Computed values

When La3NS3 [Pnma] is calculated with r2SCAN shifted to the HSE06 gap, the refractive index n along [100] at λ = 589 nm is 2.70, the b-axis refractive index at 589 nm is 2.68 and the n (E ∥ c, λ = 589 nm) is 2.68.